First-principles data

1. monoclinic Zr$_{7}$C$_{3}$N$_{4}$ (Cm), neutral $\mathrm{V_{Zr}}$ (site 1 of 7), pure-element reservoirs, 42-atom supercell: SOGGA (remark: doubtful: it includes the strain energy of another functional's geometry) defect formation energy 6.84 eV
2. InGa4AlSb6 (Pm), neutral Ga vacancy (site 2 of 4), 24-atom cell, from the pure elements: PBEsol (remark: doubtful) defect formation energy 1.97 eV
3. rhombohedral SrRhZnIn (R3m), neutral $\mathrm{In_{Rh}}$, pure-element reservoirs, 32-atom supercell: HSE06 (remark: doubtful: it includes the strain energy of another functional's geometry) defect formation energy 1.04 eV
4. Ba5InAl5 (P-6m2), neutral H interstitial, 33-atom cell, from the pure elements: LDA (remark: doubtful: it includes the strain energy of another functional's geometry) defect formation energy -0.74 eV
5. Pt2Pd (I4/mmm), neutral Pd vacancy, 27-atom cell, Pd-rich: optB88-vdW (remark: doubtful: it includes the strain energy of another functional's geometry) defect formation energy 0.87 eV
6. NaInGe$_{2}$O$_{6}$ pyroxene, neutral $\mathrm{Na_{In}}$, pure-element reservoirs, 40-atom supercell: PBEsol+D3(BJ) (remark: doubtful: it includes the strain energy of another functional's geometry) defect formation energy 4.42 eV
7. trigonal ScNb$_{2}$B$_{6}$ (P-31m), neutral $\mathrm{V_{B}}$, pure-element reservoirs, 54-atom supercell: r²SCAN+SOC defect formation energy 1.73 eV
8. rhombohedral Y$_{5}$CN$_{4}$ (R-3m), neutral $\mathrm{C_{i}}$, pure-element reservoirs, 30-atom supercell: PET-OMat-S (machine-learned potential) defect formation energy -1.34 eV
9. orthorhombic Cs$_{2}$HgClBr$_{3}$ (Immm), neutral $\mathrm{V_{Cs}}$, pure-element reservoirs, 35-atom supercell: PBEsol defect formation energy 4.37 eV
10. orthorhombic In$_{2}$Ga$_{3}$AsSb$_{4}$ (Imm2), neutral $\mathrm{V_{In}}$ (next to 2 As and 2 Sb), pure-element reservoirs, 30-atom supercell: PET-OMat-S (machine-learned potential) defect formation energy 2.27 eV
11. hexagonal Ge2Bi2Te5 (P-3m1), neutral Li interstitial, 36-atom cell, from the pure elements: rev-vdW-DF2 defect formation energy -0.79 eV
12. rhombohedral Zr$_{2}$Ti$_{2}$NbN$_{5}$ (R3m), neutral $\mathrm{Nb_{Zr}}$ (site 1 of 2), pure-element reservoirs, 40-atom supercell: mBEEF (remark: doubtful: it includes the strain energy of another functional's geometry) defect formation energy 1.33 eV